First-principles data

Q: What does r2SCAN give for InGa6P3As4 [R3m]?
A: The unit cell dimension a is 3.987 angstrom and the c is 68.49 angstrom.

Q: What does r2SCAN give for Sc4Au3Sn [C2/m]?
A: The unit cell dimension a is 8.346 angstrom, the b is 4.812 angstrom, the c is 8.607 angstrom, the crystallographic density Dx is 9.034 g/cm³, the average distance from each atom to its closest neighbor is 2.873 angstrom and the mean interatomic distance between tin and its 14 nearest neighbouring atoms is 3.262 angstrom.

Q: What does r2SCAN give for MgIrCu2 [P4/mmm]?
A: The unit cell dimension a is 3.776 angstrom and the c is 3.730 angstrom.

Task: estimate the r2SCAN result for Zr substituting for W in MgWRh2 [P4/mmm] (1 in 8).
Answer: unit cell dimension a 2.919 angstrom, c 7.016 angstrom, average bond length at the dopant site (12 nearest neighbors) 2.835 angstrom and volume change per atom 1.256 %

Task: estimate the r2SCAN result for CdZn2S3 [R3m].
Answer: unit cell dimension a 3.908 angstrom and c 29.14 angstrom

Task: estimate the r2SCAN result for Pt2NiCu4 [C2/m].
Answer: unit cell dimension a 4.591 angstrom, b 2.660 angstrom, c 14.67 angstrom, crystallographic density Dx 13.11 g/cm³, average distance from each atom to its closest neighbor 2.529 angstrom and mean interatomic distance between nickel and its 12 nearest neighbouring atoms 2.563 angstrom

Q: What does r2SCAN give for an In-on-Si substitution in HfPdSi [Pnma] (site fraction 1/8)?
A: The unit cell dimension a is 6.614 angstrom, the b is 3.910 angstrom, the c is 7.634 angstrom, the average bond length at the dopant site (9 nearest neighbors) is 2.778 angstrom and the volume change per atom is 2.683 %.

Q: What does r2SCAN give for a sheet of TiSe2?
A: The unit cell dimension a is 3.555 angstrom and the thickness between the outermost atoms is 3.046 angstrom.

Task: estimate the r2SCAN result for La2Rh3Zn [R-3m].
Answer: unit cell dimension a 5.736 angstrom and c 11.95 angstrom

Q: What does r2SCAN give for a Sc-on-Te substitution in a sheet of Te2As2Se (site fraction 1/24) (remark: doubtful: the cells may differ in a second way, such as a distortion that only some of them made, so their differences needn't come from the stated change)?
A: The unit cell dimension a is 3.991 angstrom, the thickness between the outermost atoms is 7.151 angstrom and the per-atom area change ΔA/A0 is 1.348 %.

Q: What does r2SCAN give for a Li-on-Hg substitution in HgZn2S3 [P2_1] (site fraction 1/4)?
A: The unit cell dimension a is 3.828 angstrom, the b is 6.378 angstrom, the c is 10.48 angstrom, the average bond length at the dopant site (4 nearest neighbors) is 2.392 angstrom and the volume change per atom is -2.530 %.

Q: What does r2SCAN give for CdGaBiTe [Cm]?
A: The unit cell dimension a is 7.862 angstrom, the b is 4.538 angstrom, the c is 7.973 angstrom, the crystallographic density Dx is 6.413 g/cm³, the average distance from each atom to its closest neighbor is 2.743 angstrom and the mean interatomic distance between gallium and its 4 nearest neighbouring atoms is 2.743 angstrom.

Task: estimate the r2SCAN+rVV10 result for Cl substituting for Te (site 1 of 2) in W3Se2Te4 [P-6m2] (1 in 16).
Answer: unit cell dimension a 3.432 angstrom, c 21.54 angstrom, average bond length at the dopant site (3 nearest neighbors) 2.501 angstrom and volume change per atom -1.120 %

Q: What does r2SCAN give for a Ni-on-Ru substitution in BaLaRu2Ge2 [P4mm] (site fraction 1/8)?
A: The unit cell dimension a is 4.302 angstrom, the c is 7.993 angstrom, the average bond length at the dopant site (4 nearest neighbors) is 2.470 angstrom and the volume change per atom is -0.827 %.

Task: estimate the r2SCAN result for Fe5Co6In [C2/m].
Answer: unit cell dimension a 7.086 angstrom, b 12.22 angstrom, c 4.069 angstrom, crystallographic density Dx 8.598 g/cm³, average distance from each atom to its closest neighbor 2.435 angstrom and mean interatomic distance between indium and its 14 nearest neighbouring atoms 2.712 angstrom

Task: estimate the r2SCAN result for HfRu2Ge [Fm-3m].
Answer: unit cell dimension a 6.215 angstrom